Computed values

reaction TiF4* → TiF3* + F* on Al-terminated γ-TiAl(110) precovered with 8.8 CH3 per nm², 1.37 nm² cell by optB88-vdW//rev-vdW-DF2 (remark: the same calculation in rev-vdW-DF2 missed its lab check on clean surfaces' barriers; the surface itself rearranges; the layer rearranges into a higher form than its reference, and a lower one may exist; the layer has a lower arrangement that the search missed; the barrier may be too high, as the path starts above the reactants' lowest state; the search may have missed a lower arrangement of the layer; may include a further rebuilding of the surface; the layer is metastable) -> Ea from the adsorbed reactant 1.51 eV
elementary step CHCHCHCHCHCH* + * → CHCHCHCCHCH* + H* on Rh(100) by optB88-vdW//rev-vdW-DF2 (remark: the same calculation in rev-vdW-DF2 missed its lab check) -> Ea from the adsorbed reactant 0.61 eV
reaction SiCl4* → SiCl3* + Cl* on Si-terminated MnP-type RhSi(011) (axes b < a < c) precovered with 3.8 CH2CHCH2 per nm², 1.58 nm² cell by r²SCAN+rVV10//rev-vdW-DF2 (remark: the same calculation in rev-vdW-DF2 missed its lab check on clean surfaces' barriers; the layer rearranges into a lower form than its reference; counts from the reactant's rearranged layer; the top may be too high, as its layer is in a higher form than the reactant's; the barrier may be too low, as DFT didn't follow the whole path) -> Ea from the adsorbed reactant 1.99 eV
the reaction BH2N(C(CH3)(NCH3))(CH3)* → BHN(C(CH3)(NCH3))(CH3)* + H* on Ru(10-11) by RPBE//rev-vdW-DF2 (remark: a lower, chelated state may have been missed) -> Ea from the adsorbed reactant 0.17 eV
reaction Cu(hfac)(cod)* → Cu(CF3C(O)CC(CF3)O)(cod)* + H* on Al-terminated θ-CuAl2(001) precovered with 13.7 H per nm², 1.83 nm² cell, cod: 1,5-cyclooctadiene, hfac: hexafluoroacetylacetonate by RPBE//rev-vdW-DF2 (remark: the surface itself rearranges; the layer rearranges into a higher form than its reference, and a lower one may exist; an adsorbed state may be short-lived; it may split as it lands; may include a further rebuilding of the surface) -> Ea from the adsorbed reactant 3.70 eV
surface reaction SiH2Cl2* → SiHCl2* + H* over CoSi(100) (Co/Si termination) at a Me-amd coverage of 3.2 per nm², 1.56 nm² cell, Me-amd: N,N'-dimethylacetamidinate by r²SCAN+rVV10//rev-vdW-DF2 (remark: the same calculation in rev-vdW-DF2 missed its lab check on clean surfaces' barriers; it may split as it lands; the layer has a lower arrangement that the search missed; only an estimate, as no saddle converged; the slab's lower magnetic state isn't used; the top lies below the separated reactants or products) -> Ea from the adsorbed reactant -0.28 eV
reaction Sc(cyclo[CCHCHCHCH])CpCl* → ScCpCl* + cyclo[CCHCHCHCH]* on Sc/Si-terminated ScSi(010) (axes c < a < b) by optB88-vdW//rev-vdW-DF2 (remark: the same calculation in rev-vdW-DF2 missed its lab check; the saddle has no imaginary mode on a rigid slab; DFT didn't follow the whole path) -> Ea from the adsorbed reactant 1.18 eV
the reaction cyclo[CCH2CHCHCH]* → cyclo[CCHCHCHCH]* + H* on Hf/N-terminated HfN(100) by rev-vdW-DF2 (remark: this method missed its lab check) -> Ea from the adsorbed reactant 0.73 eV
reaction cyclo[C(CH2CH3)(Si)CHCHCHCH]* → (EtCp)* + Si* on Co/Si-terminated CoSi2(110) by rev-vdW-DF2 (remark: this method missed its lab check) -> Ea from the adsorbed reactant 0.65 eV
reaction SiH3CH3* → CH3* + SiH3* on Si-terminated IrSi(011) (axes b < a < c) precovered with 7.6 Si per nm², 1.57 nm² cell by rev-vdW-DF2 (remark: this method missed its lab check on clean surfaces' barriers; the surface itself rearranges) -> Ea from the adsorbed reactant 1.54 eV, transition-state energy relative to the separately adsorbed products 2.40 eV, transition-state energy referenced to the vapor-phase reactant 1.15 eV
Si2H6* dissociation to 2 SiH3* on Mo3Si(110) (Si-terminated) with a preadsorbed PF3 coverage of 3.7 nm⁻², 1.35 nm² cell by optB88-vdW//rev-vdW-DF2 (remark: the same calculation in rev-vdW-DF2 missed its lab check on clean surfaces' barriers; the layer rearranges into a higher form than its reference, and a lower one may exist; the saddle is mainly another motion than the bond's breaking) -> Ea from the adsorbed reactant 0.17 eV, transition-state energy relative to the separately adsorbed products 0.52 eV, transition-state energy referenced to the vapor-phase reactant -0.70 eV
bond scission in SiI3OCH3* to give CH3O* and SiI3* on ZrSi2(021) with Si termination (axis convention c < a < b) by r²SCAN+rVV10//rev-vdW-DF2 (remark: the same calculation in rev-vdW-DF2 missed its lab check; the path may rise further; only an estimate, as no saddle converged; further bonds break past the saddle) -> Ea from the adsorbed reactant 0.22 eV, transition-state energy referenced to the vapor-phase reactant -0.59 eV
the reaction Ni(CH2CHCH2)2* → Ni(CH2CHCH2)(CH2CHCH)* + H* on Si-terminated NiSi2(111) precovered with 15.6 Si per nm², 1.15 nm² cell by r²SCAN+rVV10//rev-vdW-DF2 (remark: the same calculation in rev-vdW-DF2 missed its lab check on clean surfaces' barriers; the surface itself rearranges; the layer rearranges into a higher form than its reference, and a lower one may exist) -> Ea from the adsorbed reactant 1.38 eV, transition-state energy referenced to the vapor-phase reactant -0.67 eV, transition-state energy relative to that on the clean surface, both referenced to the gas phase 1.12 eV
dissociation of adsorbed Ta(NH2)I4 to adsorbed TaI4 and NH2 on N-terminated ε-TaN(10-11) by r²SCAN+rVV10//rev-vdW-DF2 (remark: the same calculation in rev-vdW-DF2 missed its lab check; the barrier may be far too high, as the path may not begin at the reactant's lowest pose; only an estimate, as no saddle converged) -> Ea from the adsorbed reactant 1.05 eV
the reaction AlH(N(CH3)3)* → AlH* + N(CH3)3* on Al/Cu-terminated η2-CuAl(001) (axes b < c < a) by r²SCAN+rVV10//rev-vdW-DF2 (remark: the same calculation in rev-vdW-DF2 missed its lab check) -> Ea from the adsorbed reactant 0.93 eV
elementary step Zn(C2H5)2* → Zn(C2H5)* + C2H5* on the Mo(110) surface precovered by acetylacetonate (2.3 per nm²), 1.75 nm² cell, acac: acetylacetonate by optB88-vdW//rev-vdW-DF2 (remark: the same calculation in rev-vdW-DF2 missed its lab check on clean surfaces' barriers; it may split as it lands; the layer has a lower arrangement that the search missed) -> Ea from the adsorbed reactant 0.12 eV
cleavage of NbBr5* into NbBr4* + Br* on a NbSi2(10-12) slab terminated by Si and pre-covered by 6.5 CH3 per nm², 1.53 nm² cell by RPBE//rev-vdW-DF2 (remark: the surface itself rearranges; includes a transfer of charge that depends on the cell, and is probably overstated; it may split as it lands; the barrier may be far too high, as the path may not begin at the reactant's lowest pose; the layer rearranges into a higher form than its reference, and a lower one may exist; may include a further rebuilding of the surface; only an estimate, as no saddle converged) -> Ea from the adsorbed reactant 3.10 eV
Rh(CH2CHCH2)(CO)2* → Rh(CH2CHCH2)(CO)* + CO* over RhAl(110) terminated by Al and Rh, C2H5 precoverage 4.0 nm⁻², 1.01 nm² cell by rev-vdW-DF2 (remark: this method missed its lab check on clean surfaces' barriers; the layer rearranges into a higher form than its reference, and a lower one may exist) -> Ea from the adsorbed reactant 0.12 eV
dissociation of adsorbed cyclo[CCH2CH2CCHCH2CHCH] into cyclo[CCCH2CH2CCHCH2CH]* and H* on Ir(100) by rev-vdW-DF2 (remark: this method missed its lab check) -> Ea from the adsorbed reactant 0.17 eV
reaction Al(N(CH3)2)2(iPr-amd)* → Al(N(CH3)2)(iPr-amd)* + N(CH3)2* on Al-terminated NiAl(100), iPr-amd: N,N'-diisopropylacetamidinate by RPBE//rev-vdW-DF2 (remark: the top lies below the separated reactants or products) -> Ea from the adsorbed reactant -0.39 eV, transition-state energy referenced to the vapor-phase reactant -0.34 eV
reaction TiCpCl3* → TiCpCl2* + Cl* on Si/Ti-terminated Ti5Si3(0001) by rev-vdW-DF2 (remark: this method missed its lab check; the program warned about an electronic state; the path may rise further; it probably has a faster way to split; only an estimate, as no saddle converged) -> Ea from the adsorbed reactant 0.01 eV, transition-state energy referenced to the vapor-phase reactant -2.56 eV
decomposition of HCl* to Cl* and H* on the (10-12) surface of TaSi2, Si-terminated and precovered with 9.2 Cl per nm², 1.53 nm² cell by r²SCAN+rVV10//rev-vdW-DF2 (remark: the same calculation in rev-vdW-DF2 missed its lab check on clean surfaces' barriers; the surface itself rearranges; the layer has a lower arrangement that the search missed; the layer rearranges into a higher form than its reference, and a lower one may exist; may include a further rebuilding of the surface; the layer is metastable) -> Ea from the adsorbed reactant 1.24 eV
decomposition of CH2C(CH2)N* to CH2CN* + CH2* on the (111) face of NiSi terminated by both nickel and silicon and carrying 2.6 Ni adatoms per square nanometer, 1.16 nm² cell by optB88-vdW//rev-vdW-DF2 (remark: the same calculation in rev-vdW-DF2 missed its lab check on clean surfaces' barriers; the barrier may be too low, as DFT didn't follow the whole path) -> Ea from the adsorbed reactant 1.50 eV, transition-state energy relative to the separately adsorbed products 1.28 eV, transition-state energy relative to that on the clean surface, both referenced to the gas phase 0.31 eV
surface reaction Al(CH3)3_ads → Al(CH3)2_ads + CH3_ads over Pt(111) by r²SCAN+rVV10//rev-vdW-DF2 (remark: the same calculation in rev-vdW-DF2 missed its lab check; a bond is so stretched that an adsorbate may be little more than its pieces; a reactant or product has no intact minimum; further bonds break past the saddle) -> Ea from the adsorbed reactant 0.07 eV